## RhSi [Pnma], Ru migration by the vacancy mechanism, on Rh's site, paired with a vacancy of Rh, axes b < a < c
r²SCAN results
remark: not checked against measurements; activation energies built on it missed their lab check
Em along [010]: 2.90 eV
upper bound on the migration barrier within the (001) plane: 3.08 eV
upper limit on the migration energy for diffusion in all three dimensions: 3.69 eV
highest transition-state energy among the impurity hops, referenced to the ground-state impurity–vacancy complex: 2.90 eV

## Ti3SiC2 [P63/mmc, #194], rhenium hopping between interstitial positions
PBEsol on r²SCAN geometries results
remark: not checked against measurements
Em in the (001) plane: 1.28 eV
upper limit on the migration energy for diffusion in all three dimensions: 8.51 eV
dissolution energy of Re at the rate-limiting saddle point (reference: bulk rhenium): 3.21 eV

## hexagonal La2O3 [P-3m1, #164], sulfur hopping between interstitial positions, path: the lowest for long-range travel within one plane, charge +2
HSE results
remark: not checked against measurements
migration barrier: 1.32 eV

## Ta2AlC [P63/mmc, #194], magnesium hopping between interstitial positions
PBEsol on r²SCAN geometries results
remark: not checked against measurements
Em in the (001) plane: 0.43 eV
upper limit on the migration energy for diffusion in all three dimensions: 8.77 eV
dissolution energy of Mg at the rate-limiting saddle point (reference: bulk magnesium): 3.41 eV

## diffusion of the pair of substitutional Co and a vacancy on Si sites in bulk C11b WSi2
GGA-PBEsol results
remark: not checked against measurements
migration energy: 0.38 eV

## MoSi2 [I4/mmm, #139], molybdenum-on-silicon-site plus silicon monovacancy pair
GGA-PBEsol results
remark: the same calculation in r2SCAN missed its lab check on diffusion in compounds; uses lower magnetic states in which it wasn't relaxed
basal-plane migration energy: 1.25 eV

## diffusion of the pair of substitutional S and a vacancy on Si sites along the (111) twin boundary in MnP-type NiSi
GGA-PBEsol results
remark: not checked against measurements; a lower path may exist
activation energy for migration along [1-10]: 2.62 eV
activation energy for in-plane migration normal to [1-10]: 2.62 eV
migration barrier along the easiest direction, referenced to bulk: 1.06 eV
migration barrier in the easiest direction minus the bulk's, plus the segregation energy: -0.09 eV

## MoP [P-6m2, #187], magnesium diffusion by exchange with a vacancy, substitutional on the Mo site, paired with V_Mo
optB86b-vdW on r²SCAN geometries results
remark: not checked against measurements; a structure wasn't relaxed in its final electronic state; a saddle isn't fully relaxed; activation energies built on it missed their lab check
Em in the (001) plane: 3.92 eV
upper limit on the migration energy for diffusion in all three dimensions: 5.49 eV
highest transition-state energy among the impurity hops, referenced to the ground-state impurity–vacancy complex: 0.98 eV

## cubic ZnS, nitrogen hopping between interstitial positions, path: the lowest for long-range travel, charge -1
r²SCAN results
remark: not checked against measurements
migration barrier: 1.50 eV

## TiN [Fm-3m, #225], iridium hopping between interstitial positions
optB86b-vdW on r²SCAN geometries results
remark: not checked against measurements
barrier to long-range 3D migration: 0.57 eV
dissolution energy of Ir at the rate-limiting saddle point (reference: bulk iridium): 11.26 eV

## Ti [P63/mmc, #194], scandium diffusion by exchange with a vacancy, substitutional on the Ti site, paired with V_Ti
RPBE on r²SCAN geometries results
remark: not checked against measurements; a structure wasn't relaxed in its final electronic state
barrier to long-range 3D migration: 0.61 eV
highest transition-state energy among the impurity hops, referenced to the ground-state impurity–vacancy complex: 0.29 eV
vacancy–solute binding energy, positive for attraction: 0.14 eV

## Ta4N3 [I4/mmm, #139], vanadium hopping between interstitial positions, vacancy-ordered rock-salt structure
optB86b-vdW on r²SCAN geometries results
remark: not checked against measurements
barrier to long-range 3D migration: 2.66 eV
dissolution energy of V at the rate-limiting saddle point (reference: bulk vanadium): 8.60 eV

## RhAl [Pm-3m, #221], gallium diffusion by exchange with a vacancy, substitutional on the Rh site, paired with V_Rh
r²SCAN results
remark: not checked against measurements; an upper bound; activation energies built on it missed their lab check
barrier to long-range 3D migration: 3.51 eV
highest transition-state energy among the impurity hops, referenced to the ground-state impurity–vacancy complex: 1.06 eV

## TiC [Fm-3m, #225], bismuth diffusion by exchange with a vacancy, substitutional on the C site, paired with V_C
optB86b-vdW on r²SCAN geometries results
remark: not checked against measurements; activation energies built on it missed their lab check
barrier to long-range 3D migration: 3.16 eV
highest transition-state energy among the impurity hops, referenced to the ground-state impurity–vacancy complex: 1.80 eV

## Nb4N3 [I4/mmm, #139], silver diffusion by exchange with a vacancy, substitutional on the Nb site, paired with V_Nb
optB86b-vdW on r²SCAN geometries results
remark: not checked against measurements; activation energies built on it missed their lab check
Em in the (001) plane: 3.50 eV
upper limit on the migration energy for diffusion in all three dimensions: 4.39 eV
highest transition-state energy among the impurity hops, referenced to the ground-state impurity–vacancy complex: 1.92 eV

## NbB2 [P6/mmm], Pt migration by the interstitial mechanism
optB86b-vdW on r²SCAN geometries results
remark: not checked against measurements
Em in the (001) plane: 4.38 eV
upper limit on the migration energy for diffusion in all three dimensions: 4.46 eV
dissolution energy of Pt at the rate-limiting saddle point (reference: bulk platinum): 11.00 eV
energy cost of the true interstitial over the most stable form, where it replaces a host atom on its site: 4.29 eV
migration barrier for purely interstitial diffusion, without occupying a host lattice site: 0.09 eV

## diffusion of the pair of substitutional S and a vacancy on Al sites along the coincidence interface of Al3Sc(111) with N-terminated wurtzite AlN(000-1), matched at 4:13 surface cells, rotated by 13.9°, AlN strained by 3.2% and 3.2%
r²SCAN results
remark: this method missed its lab check; an idealized interface
activation energy for migration along [10-1]: 2.16 eV
activation energy for migration along [-12-1]: 2.16 eV
migration barrier along the easiest direction, referenced to bulk: 0.76 eV
migration barrier in the easiest direction minus the bulk's, plus the segregation energy: -1.78 eV

## diffusion of the interstitial O along the Σ11 (113)[1-10] symmetric tilt grain boundary in L12 Al3Sc
RPBE results
remark: not checked against measurements
activation energy for migration along [1-10]: 0.99 eV
activation energy for migration along [33-2]: 1.35 eV
migration barrier along the easiest direction, referenced to bulk: 0.47 eV
migration barrier in the easiest direction minus the bulk's, plus the segregation energy: -0.52 eV

## WC [P-6m2], Zr migration by the vacancy mechanism, on W's site, paired with a vacancy of W
optB86b-vdW on r²SCAN geometries results
remark: not checked against measurements; activation energies built on it missed their lab check
Em in the (001) plane: 3.90 eV
upper limit on the migration energy for diffusion in all three dimensions: 3.90 eV
highest transition-state energy among the impurity hops, referenced to the ground-state impurity–vacancy complex: 2.00 eV

## Mo2C [Pbcn, #60], tantalum diffusion by exchange with a vacancy, Mo-site substitution plus Mo vacancy, a < c < b cell convention
r²SCAN results
remark: not checked against measurements; activation energies built on it missed their lab check
Em along [100]: 2.59 eV
upper limit on the migration energy for diffusion in all three dimensions: 2.74 eV
highest transition-state energy among the impurity hops, referenced to the ground-state impurity–vacancy complex: 2.38 eV

## Ta4N5 [I4/m], Os migration by the interstitial mechanism
r²SCAN results
remark: not checked against measurements
Em along [001]: 3.84 eV
upper limit on the migration energy for diffusion in all three dimensions: 4.14 eV
dissolution energy of Os at the rate-limiting saddle point (reference: bulk osmium): 8.68 eV

## diffusion of the interstitial H along the coincidence interface of tetragonal MoSi2(110) with Ta-terminated WC-type TaN(0001), matched at 4:9 surface cells, rotated by 0.1°, TaN strained by 2.8% and 2.5%
RPBE results
remark: the same calculation in r2SCAN missed its lab check; an idealized interface
activation energy for migration along [-111]: 0.63 eV
activation energy for in-plane migration normal to [-111]: 0.63 eV
migration barrier along the easiest direction, referenced to bulk: 0.27 eV
migration barrier in the easiest direction minus the bulk's, plus the segregation energy: -0.74 eV

## VN [P-6m2], Pt migration by the vacancy mechanism, on N's site, paired with a vacancy of N
PBEsol on r²SCAN geometries results
remark: not checked against measurements; an upper bound; activation energies built on it missed their lab check
barrier to long-range 3D migration: 3.64 eV
highest transition-state energy among the impurity hops, referenced to the ground-state impurity–vacancy complex: 1.41 eV

## TiB2 [P6/mmm, #191], hafnium diffusion by exchange with a vacancy, substitutional on the Ti site, paired with V_Ti
optB86b-vdW on r²SCAN geometries results
remark: not checked against measurements; activation energies built on it missed their lab check
Em in the (001) plane: 6.49 eV
upper limit on the migration energy for diffusion in all three dimensions: 10.72 eV
highest transition-state energy among the impurity hops, referenced to the ground-state impurity–vacancy complex: 6.49 eV

## HfB2 [P6/mmm, #191], lithium hopping between interstitial positions
RPBE on r²SCAN geometries results
remark: not checked against measurements
Em in the (001) plane: 0.85 eV
barrier to long-range 3D migration: 1.73 eV

## BN [F-43m], V migration by the interstitial mechanism, path: the lowest for long-range travel, charge +2
GGA-PBEsol results
remark: a change of spin could lower the barrier; not checked against measurements
migration barrier: 1.96 eV

## diffusion of the interstitial H along the Σ5 (210)[001] symmetric tilt grain boundary in CsCl-type RuAl
RPBE results
remark: not checked against measurements
activation energy for migration along [001]: 0.26 eV
activation energy for migration along [1-20]: 0.69 eV
migration barrier along the easiest direction, referenced to bulk: 0.07 eV
migration barrier in the easiest direction minus the bulk's, plus the segregation energy: -0.33 eV

## Ni3Si [Pm-3m, #221], gold hopping between interstitial positions
optB86b-vdW on r²SCAN geometries results
remark: not checked against measurements
barrier to long-range 3D migration: 1.51 eV
dissolution energy of Au at the rate-limiting saddle point (reference: bulk gold): 5.85 eV

## NbC [Fm-3m, #225], scandium diffusion by exchange with a vacancy, substitutional on the Nb site, paired with V_Nb
optB86b-vdW on r²SCAN geometries results
remark: not checked against measurements; activation energies built on it missed their lab check
barrier to long-range 3D migration: 5.24 eV
highest transition-state energy among the impurity hops, referenced to the ground-state impurity–vacancy complex: 4.46 eV

## ZrB2 [P6/mmm], Nb migration by the interstitial mechanism
r²SCAN results
remark: not checked against measurements
Em in the (001) plane: 1.41 eV
barrier to long-range 3D migration: 1.51 eV
energy cost of the true interstitial over the most stable form, where it replaces a host atom on its site: 0.49 eV
migration barrier for purely interstitial diffusion, without occupying a host lattice site: 0.92 eV

## W2C [P-31m, #162], magnesium hopping between interstitial positions
PBEsol on r²SCAN geometries results
remark: not checked against measurements
Em in the (001) plane: 1.21 eV
barrier to long-range 3D migration: 2.28 eV
dissolution energy of Mg at the rate-limiting saddle point (reference: bulk magnesium): 6.89 eV

## OsAl [Pm-3m, #221], hafnium diffusion by exchange with a vacancy, substitutional on the Al site, paired with V_Al
PBEsol on r²SCAN geometries results
remark: not checked against measurements; activation energies built on it missed their lab check
barrier to long-range 3D migration: 4.27 eV
highest transition-state energy among the impurity hops, referenced to the ground-state impurity–vacancy complex: 4.27 eV